Q: What does DFT (PBEsol) give for oxygen atoms inserted at random interstitial positions in titanium disilicide (TiSi2) in Cmcm (defect-to-lattice-site ratio 6.1:100) (remark: the interstitials may not be on their most stable site)?
A: The change in energy per interstitial if begun instead on the site that a later DFT search found is -0.12 eV.